crystal; symmetry; functional; G [GPa]; Young modulus [GPa]
Ge1 Hf1 Ir1; #62; r2SCAN; 96; 250
O4 Rh2 Sr1; #227; r2SCAN; 23.7; 67.9
HfZrAs; Pnma; r2SCAN; 66; 169
K2 Pt1 Te2; #71; r2SCAN+rVV10; 13; 33